Calculated properties

r²SCAN+rVV10 predicts that the reaction Na-O + NH3 → Na-NH2 + H-O of one molecule with one Na-O bond in amorphous Na2Si2O5 (at one 2.33 Å bond picked as typical, with the attacked Na bonded to 5 O, and the leaving O to 1 Si and 3 Na at angles of 94°, 101° and 113° to the bond, with the molecule beside it, before it reacts) (remark: a learned potential made the glass; other bonds change too) has a leaving-group distance d(Na–O_lg) at the attacked Na of 2.25 Å, an interatomic distance from the attacked Na center to the N of the reacting molecule of 2.66 Å, an interatomic distance between the reacting molecule's N and the migrating H of 1.03 Å and a distance of the transferred hydrogen atom from the leaving oxygen atom of 4.28 Å.